1. short-circuited Pt(111)/wurtzite Al0.67Sc0.33N(0001)/Pt(111) capacitor, 8 cation planes thick, ordered alloy with zigzag chains of the rarer cation, fcc Pt strained to fit the film, abrupt single-domain model, with Ti in place of the metal of the electrode's first plane at its top interface: LDA on r²SCAN+rVV10 geometries (remark: not checked against measurements; an electrode reconstructed) Δ[(φn,top + φn,bottom)/2] between polarization states (up − down) -0.18 eV, energy asymmetry between the polar states, E(Pup) − E(P_down) 2.89 J/m2
2. zero-bias MIM junction of FE Hf0.5Zr0.5O2(001) (Pca2_1) with Mo(110) on both sides, 8 cation planes thick, ordered alloy, bcc Mo strained to fit the film, abrupt single-domain model, polarization relative to cubic fluorite, Nb replacing the metal in the top electrode's first plane: TASK on r²SCAN+rVV10 geometries (remark: not checked against measurements) Δ[(φn,top + φn,bottom)/2] between polarization states (up − down) 0.01 eV